Benchmark for LiLa3SiS7 (P63)

Density: calculated: r²SCAN+rVV10 4.21 g/cm³; r2SCAN 4.15 g/cm³; HSE06 4.19 g/cm³ | lab: 4.218 g/cm³ (hexagonal, calculated from lattice parameters)